First-principles data

Compound	Symmetry	System	Theory	Tensile surface stress averaged over directions [N/m]
MoTaC(100)	P4/nmm, #129	MoTaC-terminated, with MoTaC beneath	r2SCAN	2.7